Simulation summary

Task: estimate the optB88-vdW result for cubic perovskite strontium stannate.
Answer: electron effective mass 0.16 electron masses

Q: What does PBEsol give for GaInAl2Se6 [No. 187]?
A: The formation energy is -0.39 eV per atom.